Task: estimate the scalar-relativistic Hartree-Fock result for an isolated pair of neutral K and Co atoms (lowest electronic state found, relative to the separate atoms) (remark: not checked against measurements).
Answer: interatomic potential at 1.1 Å 48.34 eV, interatomic potential at 1.2 Å 34.01 eV, interatomic potential at 1.3 Å 23.78 eV, interatomic potential at 1.4 Å 17.13 eV, interatomic potential at 1.5 Å 12.63 eV and interatomic potential at 1.6 Å 9.495 eV

Q: What does scalar-relativistic Hartree-Fock give for a free pair of neutral manganese and tungsten atoms (lowest electronic state found, relative to the separated-atom limit) (remark: not checked against measurements)?
A: The interatomic potential at 0.7 Å is 682.1 eV, the interatomic potential at 0.8 Å is 381.0 eV and the interatomic potential at 0.9 Å is 220.1 eV.

Task: estimate the scalar-relativistic MP2 result for an isolated pair of neutral Y atoms (lowest electronic state found, relative to the separate atoms) (remark: not checked against measurements).
Answer: interatomic potential at 1 Å 205.5 eV, interatomic potential at 1.1 Å 136.6 eV, interatomic potential at 1.2 Å 91.24 eV, interatomic potential at 1.3 Å 60.63 eV, interatomic potential at 1.4 Å 40.43 eV and interatomic potential at 1.5 Å 26.88 eV

Q: What does scalar-relativistic Hartree-Fock give for a free pair of neutral rubidium and rhodium atoms (lowest electronic state found, relative to the separated-atom limit) (remark: not checked against measurements)?
A: The interatomic potential at 1.3 Å is 50.04 eV, the interatomic potential at 1.4 Å is 32.74 eV, the interatomic potential at 1.5 Å is 21.58 eV, the interatomic potential at 1.6 Å is 14.39 eV, the interatomic potential at 1.8 Å is 6.966 eV and the interatomic potential at 2 Å is 3.794 eV.

Task: estimate the scalar-relativistic PBE0 result for a free pair of neutral calcium and strontium atoms (lowest electronic state found, relative to the separated-atom limit) (remark: not checked against measurements).
Answer: interatomic potential at 0.25 Å 8213.8 eV, interatomic potential at 0.3 Å 5392.5 eV, interatomic potential at 0.35 Å 3758.6 eV, interatomic potential at 0.4 Å 2634.5 eV, interatomic potential at 0.45 Å 1864.8 eV and interatomic potential at 0.5 Å 1362.9 eV

Q: What does scalar-relativistic r²SCAN give for an isolated pair of neutral Cl and Cd atoms (lowest electronic state found, relative to the separate atoms) (remark: not checked against measurements)?
A: The interatomic potential at 0.7 Å is 520.8 eV, the interatomic potential at 0.8 Å is 309.5 eV, the interatomic potential at 0.9 Å is 188.9 eV, the interatomic potential at 1 Å is 119.5 eV, the interatomic potential at 1.1 Å is 77.80 eV and the interatomic potential at 1.2 Å is 51.30 eV.

Task: estimate the scalar-relativistic Hartree-Fock result for a free pair of neutral sodium and tellurium atoms (lowest electronic state found, relative to the separated-atom limit) (remark: not checked against measurements; the basis may hold a barely bound electron too tightly).
Answer: interatomic potential at 0.2 Å 10218.2 eV and interatomic potential at 0.4 Å 2081.4 eV

Q: What does scalar-relativistic PBE0 give for a free pair of neutral cobalt and copper atoms (lowest electronic state found, relative to the separated-atom limit) (remark: not checked against measurements)?
A: The interatomic potential at 1.2 Å is 29.85 eV, the interatomic potential at 1.3 Å is 18.64 eV, the interatomic potential at 1.4 Å is 11.35 eV, the interatomic potential at 1.5 Å is 6.552 eV, the interatomic potential at 1.6 Å is 3.439 eV and the interatomic potential at 1.8 Å is 0.179 eV.

Task: estimate the scalar-relativistic Hartree-Fock result for an isolated pair of neutral Au and Hg atoms (lowest electronic state found, relative to the separate atoms) (remark: not checked against measurements).
Answer: interatomic potential at 1.6 Å 31.72 eV, interatomic potential at 1.8 Å 13.31 eV, interatomic potential at 2 Å 5.283 eV, interatomic potential at 2.2 Å 1.900 eV, interatomic potential at 2.4 Å 0.563 eV and interatomic potential at 2.6 Å 0.098 eV

Q: What does scalar-relativistic MP2 give for a free pair of neutral chromium and strontium atoms (lowest electronic state found, relative to the separated-atom limit) (remark: not checked against measurements)?
A: The interatomic potential at 0.8 Å is 309.1 eV, the interatomic potential at 0.9 Å is 186.6 eV, the interatomic potential at 1 Å is 118.0 eV, the interatomic potential at 1.1 Å is 74.73 eV, the interatomic potential at 1.2 Å is 47.53 eV and the interatomic potential at 1.3 Å is 30.31 eV.

Task: estimate the scalar-relativistic LDA result for a free pair of neutral zinc and strontium atoms (lowest electronic state found, relative to the separated-atom limit) (remark: not checked against measurements).
Answer: interatomic potential at 0.6 Å 1025.7 eV, interatomic potential at 0.7 Å 564.7 eV, interatomic potential at 0.8 Å 324.9 eV, interatomic potential at 0.9 Å 197.8 eV, interatomic potential at 1 Å 125.8 eV and interatomic potential at 1.1 Å 82.24 eV

Q: What does scalar-relativistic Hartree-Fock give for a free pair of neutral cesium and iridium atoms (lowest electronic state found, relative to the separated-atom limit) (remark: not checked against measurements; lacks spin-orbit coupling, which matters here)?
A: The interatomic potential at 1.2 Å is 141.4 eV, the interatomic potential at 1.3 Å is 90.94 eV, the interatomic potential at 1.4 Å is 58.82 eV, the interatomic potential at 1.5 Å is 38.15 eV, the interatomic potential at 1.6 Å is 24.74 eV and the interatomic potential at 1.8 Å is 10.50 eV.

Task: estimate the scalar-relativistic PBE0 result for a free pair of neutral tellurium and xenon atoms (lowest electronic state found, relative to the separated-atom limit) (remark: not checked against measurements).
Answer: interatomic potential at 0.35 Å 10045.8 eV, interatomic potential at 0.4 Å 7048.3 eV, interatomic potential at 0.45 Å 5065.0 eV, interatomic potential at 0.5 Å 3741.0 eV, interatomic potential at 0.6 Å 2091.7 eV and interatomic potential at 0.7 Å 1252.9 eV

Task: estimate the scalar-relativistic ωB97M-V result for an isolated pair of neutral Zr and La atoms (lowest electronic state found, relative to the separate atoms) (remark: not checked against measurements).
Answer: interatomic potential at 0.8 Å 629.2 eV, interatomic potential at 0.9 Å 401.2 eV, interatomic potential at 1 Å 263.9 eV, interatomic potential at 1.1 Å 175.2 eV, interatomic potential at 1.2 Å 116.5 eV and interatomic potential at 1.3 Å 77.53 eV

Q: What does scalar-relativistic r²SCAN give for a free pair of neutral boron and hafnium atoms (lowest electronic state found, relative to the separated-atom limit) (remark: not checked against measurements; lacks spin-orbit coupling, which matters here)?
A: The interatomic potential at 0.7 Å is 184.0 eV, the interatomic potential at 0.8 Å is 108.9 eV, the interatomic potential at 0.9 Å is 64.47 eV, the interatomic potential at 1 Å is 38.25 eV, the interatomic potential at 1.1 Å is 22.87 eV and the interatomic potential at 1.2 Å is 13.53 eV.

Q: What does scalar-relativistic CCSD(T) give for a free pair of neutral silicon and rubidium atoms (lowest electronic state found, relative to the separated-atom limit) (remark: not checked against measurements)?
A: The interatomic potential at 1.3 Å is 36.48 eV, the interatomic potential at 1.4 Å is 25.05 eV, the interatomic potential at 1.5 Å is 17.35 eV, the interatomic potential at 1.6 Å is 12.15 eV, the interatomic potential at 1.8 Å is 6.141 eV and the interatomic potential at 2 Å is 3.146 eV.